DFT results

Q: What does r2SCAN meta-GGA give for the (100) surface of CdIn3GeN5 in P21?
A: The surface formation energy is 1.48 J/m^2.